Simulation summary

Crystal; Space group; Theory; Result
Al4CN2O; I-42m, #121; HSE06; computed Eg^dir 3.625 eV
CdSb2; P43212, #96; HSE12+SOC; me* 0.13 m_0